Q: What does PBEsol give for VRuTe3 (space group R-3, #148)?
A: The magnetic moment is 0.30 μB/atom.

Q: What does HSE03 give for a sheet of VSn3SSe7 (space group Cm, #8) (thickness 1 layer)?
A: The magnetic moment is 0.08 μB/atom.

Q: What does mTASK give for K2MnH6 (space group Fm-3m)?
A: The magnetic moment is 0.33 μB/atom.

Task: estimate the r2SCAN result for rutile VO2 (space group P4_2/mnm, #136).
Answer: magnetic moment 0.33 μB/atom

Q: What does r2SCAN give for the (100) Co4Ni3 surface (space group Immm, #71) (4.9 Å thin film)?
A: The magnetic moment is 1.45 μB/atom.

Q: What does r2SCAN+rVV10 give for MnNi4Si6 (space group I-42m, #121)?
A: The magnetic moment is 0.36 μB/atom.

Task: estimate the r2SCAN result for the (001) GdP5 surface (space group P2_1/m, #11) (10.4 Å thin film) (remark: doubtful: the cell's symmetry or starting geometry may have kept it from a lower structure).
Answer: magnetic moment 1.18 μB/atom

Q: What does HSE06 give for the (100) SrCuMnGe2 surface (space group I-4m2, #119) (6.3 Å thin film)?
A: The magnetic moment is 0.75 μB/atom.

Task: estimate the r2SCAN result for the (100) TiCo2Al2 surface (space group I4mm, #107) (11.2 Å thin film).
Answer: magnetic moment 0.48 μB/atom

Q: What does PBEsol+SOC give for YbCr2Si2 (space group I4/mmm, #139) (remark: 4f moments left out)?
A: The magnetic moment is 0.08 μB/atom.

Task: estimate the PBEsol result for a (11-20) film of LiCrSe2 (about 7 Å thick ({110} on the underlying cubic axes)).
Answer: magnetic moment 0.75 μB/atom

Task: estimate the LDA result for the (101) Fe2IrAl3 surface (space group P4/mmm, #123) (11.0 Å thin film).
Answer: magnetic moment 0.33 μB/atom